Computed values

With rev-vdW-DF2, we obtain for H₂ on iridium(111) with a Me-amd precoverage of 2.5 per nm² (1.61 nm² cell, Me-amd: N,N'-dimethylacetamidinate) an adsorbate H–H bond length of 0.76 Å.